DFT results

Mg2Cd2Hg4Te3Se5 in I4mm, No. 107 by r2SCAN -> density of states within about 0.4 eV of the Fermi energy 0.372 states/eV per atom
scandium manganese carbide (ScMn2C2) in Fddd, No. 70 by HSE06 -> density of states within about 0.4 eV of the Fermi energy 0.336 states/eV per atom
D022 vanadium trialuminide in I4/mmm, No. 139, vanadium-site Ir (Ir_V), substitution level 1/9 by PBEsol -> density of states within about 0.4 eV of the Fermi energy 0.342 states/eV per atom
HfZrSe2Te2 in P3m1, No. 156, Zr-site In (In_Zr) (site 1 of 2), substitution level 1/6 by r²SCAN+D3(BJ)-ATM+SOC -> density of states within about 0.4 eV of the Fermi energy 0.202 states/eV per atom
intermetallic Pt3Au in C2/m, No. 12, Au-site Ag (Ag_Au), substitution level 1/9 by SG4 -> density of states within about 0.4 eV of the Fermi energy 1.157 states/eV per atom
scandium zirconium tin carbide (ScZrSnC) in P-6m2, No. 187 by r²SCAN+D3(BJ) -> density of states within about 0.4 eV of the Fermi energy 0.341 states/eV per atom
dicalcium cuprate in Immm, No. 71, Ca-site Sr (Sr_Ca), substitution level 1/10 by HSE06 -> density of states within about 0.4 eV of the Fermi energy 0.097 states/eV per atom
Ag7In2Ga2Sn in Cmmm, Pt substituting for Ag (next to 8 Ag and 4 Sn), 1 in 14 by r²SCAN+SOC -> density of states within about 0.4 eV of the Fermi energy 0.295 states/eV per atom
intermetallic Mg2Ag3PdZn2 in Fmmm, No. 69 by r2SCAN -> density of states within about 0.4 eV of the Fermi energy 0.289 states/eV per atom, ω_max(Γ) of the simulation cell 276.0 cm-1
HfWCr4 in F-43m, Cu substituting for Cr, 1 in 16 by HSEsol -> density of states within about 0.4 eV of the Fermi energy 0.514 states/eV per atom
CuAl2-type In2Cu in I4/mcm by r²SCAN+D3(BJ) -> density of states within about 0.4 eV of the Fermi energy 0.351 states/eV per atom
intermetallic Pt4CuAl3 in C2/m, No. 12, Al-site Sn (Sn_Al) (next to 4 Al and 8 Pt), substitution level 1/12 by r2SCAN -> density of states within about 0.4 eV of the Fermi energy 0.267 states/eV per atom
NiP2 in Pnnm by HISS -> density of states within about 0.4 eV of the Fermi energy 0.106 states/eV per atom
Ruddlesden–Popper Sr4Cr3O10, O-site S (S_O) (site 4 of 4), with 5% sulfur by r2SCAN (remark: not the ground state) -> density of states within about 0.4 eV of the Fermi energy 0.352 states/eV per atom, electron spin polarization in an energy window around E_F 98.15 %, total spin magnetic moment of the cell 12 Bohr magnetons, largest on-site spin moment 1.913 Bohr magnetons
NbWCN in Cm, No. 8, neutral interstitial O atom (O_i), 24-atom host supercell by PBEsol -> density of states within about 0.4 eV of the Fermi energy 0.207 states/eV per atom
intermetallic TiNbTa8Mo2 in P-1, No. 2 by OFR2 -> density of states within about 0.4 eV of the Fermi energy 1.116 states/eV per atom
intermetallic Pd4Au3 in C2/m, No. 12 by v2-sregTM -> density of states within about 0.4 eV of the Fermi energy 1.105 states/eV per atom
Bi3TeSe3 in P21/m, No. 11 by HSE06 -> density of states within about 0.4 eV of the Fermi energy 0.286 states/eV per atom
In4N2PAs in P3m1, No. 156, P-site Si (Si_P), substitution level 1/4 by r²SCAN+SOC -> density of states within about 0.4 eV of the Fermi energy 0.134 states/eV per atom
tantalum manganese boride (TaMnB4) in P6/mmm, No. 191, neutral antisite B on the Mn sublattice (B_Mn), 48-atom host supercell by r2SCAN -> density of states within about 0.4 eV of the Fermi energy 0.250 states/eV per atom, electron spin polarization in an energy window around E_F -5.84 %, largest on-site spin moment 3.122 Bohr magnetons
strontium indium arsenide (Sr2InAs2) in Cc, No. 9, neutral antisite As on the In sublattice (As_In), 30-atom host supercell by r²SCAN+SOC -> density of states within about 0.4 eV of the Fermi energy 0.146 states/eV per atom
RuNi4Al5 in P4/mmm, Ga substituting for Al (site 3 of 3), 1 in 20 by vdW-DF2 -> density of states within about 0.4 eV of the Fermi energy 0.480 states/eV per atom
intermetallic Zr5Cu3 in P4/mmm, No. 123, neutral missing Zr atom (V_Zr) (site 1 of 3), 32-atom host supercell by LDA -> density of states within about 0.4 eV of the Fermi energy 0.877 states/eV per atom
Sc5SbBi4 in Immm, neutral Bi vacancy (site 2 of 2), 30-atom cell by r2SCAN -> density of states within about 0.4 eV of the Fermi energy 0.291 states/eV per atom